DFT results

With DFT (LDA), we obtain for As1 S1 Sc1 (P4/nmm, no. 129) (remark: doubtful: it includes the strain energy of another functional's geometry) a formation energy per atom of -1.54 eV per atom.